Simulation summary

Formula & Space group & Method & Formation energy [eV/atom] \\
\hline
La4Ru11Rh4GeAs48 & R-3 & DFT-r2SCAN & -0.55 \\
manganese tungsten oxide MnW6O12 & #148 & DFT-r2SCAN & -1.99 \\
K6Li4Ba5Mg5H30 & #1 & DFT-r2SCAN & -0.47 \\
Hf16AgC12S8 & #160 & DFT-r2SCAN & -1.23 \\